HSE06 gives NbLuO4 (P4/nbm) a calculated minimum vertical band gap of 5.182 eV.
PBEsol gives Au3VY2 (R-3m) (remark: without LO-TO splitting) a highest Γ-point phonon frequency of 239 1/cm.